Calculations on diffusion of the N self-interstitial along the (10-11) twin boundary in WC-type TaN with PBEsol (remark: not checked against measurements) yield an E_segr vs the same defect in bulk TaN (<0 = bound) of -3.95 eV.